DFT results

single Au atom adsorbed on Ru(0001) by r²SCAN+rVV10 (remark: the program warned about an electronic state) => distance to the nearest Ru atom (at its lowest site) 2.68 Å, height above the clean surface's outermost atom (at its lowest site) 2.17 Å, Bader charge (at its lowest site) -0.27 e, magnitude of its Hirshfeld spin moment (at its lowest site) 0.00 μB, energy in the hcp hollow less that in the fcc hollow -0.019 eV